Calculated properties

r2SCAN+rVV10 gives Cd₃₀SnSe₂₁S₁₁ (Cm, no. 8) a bulk modulus K of 51 GPa.
r2SCAN+U gives BeCo₂₃O₂₄ (Cm, no. 8) a magnetic moment per atom of 0.1 μB/atom.
r2SCAN predicts that the (1-12) facet of RbCuSc₂Zr₂F₁₆ (P-1, no. 2) has a surface energy per unit area of 0.4 J m-2.
r2SCAN gives the (0001) facet of SrSn₂As₂ (R-3m, no. 166) an ionization potential (IP) of 4.0 eV.
r2SCAN predicts that the (100) facet of ordered CsLiSe₀.₅S₀.₅ (C2/m, no. 12) (remark: the crystal distorts in a learned potential) has an electron affinity χ from a semilocal functional of 2.43 eV and an IE (semilocal DFT) of 4.53 eV.
r2SCAN predicts that NaMgPO₄ (Pnma, no. 62) has a bulk modulus K of 99 GPa.
HSE06 predicts that ilmenite-type CaPbO₃ has a computed VBM–CBM gap of 2.8 eV.
r2SCAN+U gives V₂SiO₅ (P-1, no. 2) a computed lowest direct bandgap of 1.40 eV.
r2SCAN predicts that the (111) facet of K₂ZnH₄ (Pnma, no. 62) has a surface energy per unit area of 0.3 J m-2.
r2SCAN gives Sc₇Hg₄B₁₂ (R-3m, no. 166) a density ρ of 7.10 g cm⁻³, a formation energy with respect to competing phases of 26 meV per atom, a crystal binding energy relative to isolated atoms of 5.27 eV atom⁻¹ and a density of states at the Fermi level of 0.35 per eV per atom.
r2SCAN gives Ti₈IrTaO₂₀ (I-4, no. 82) a formation enthalpy of -3.0 eV atom⁻¹.
the study of a defect (r2SCAN+rVV10, against HSE06's band edges) gives Pb on the Bi site in CaBi₂S₄ (R-3m, no. 166) a defect formation enthalpy at mid-gap E_F under the growth conditions most favourable to the defect of 0.12 eV.
r2SCAN+rVV10 gives AgAlI4 (P-42c) a bulk modulus K of 13 GPa.
HSE06 gives CrWO₆ (P2₁/c, no. 14) a computed lowest direct bandgap of 3.70 eV, a computed SOC-corrected band gap of 3.64 eV, a density ρ of 3.84 g cm⁻³ and a formation energy with respect to competing phases of 130 meV per atom.
r2SCAN predicts that Sc₅Pt₉Si₇ (P-6, no. 174) has a V/N of 16 Å³ per atom.
r2SCAN gives the (103) facet of LaPrNi₈Ru₂ (Pmm2, no. 25) a surface energy per unit area of 1.7 J m-2.